DFT results

With GGA-PBEsol, we obtain for a (100) film of Ta8Pd (about 10 Å thick, with Ti for the outermost Ta) (remark: doubtful) a largest single-site spin moment (m_max) of 0.156 Bohr magnetons.